DFT results

According to SCAN+rVV10, a (110) film of CrIr₄ (about 8 Å thick ({210} on the underlying cubic axes)) (remark: doubtful) has a work function φ of 5.2 eV.

At the r2SCAN level, V_Pt⁰ (site 2 of 3) in Pt₅PdGe₂Si (Cm, No. 8) (27-atom cell) shows an average displacement of first-nearest-neighbor atoms away from the defect site of -0.079 Å and a largest atomic shift in the host crystal of 0.340 Å.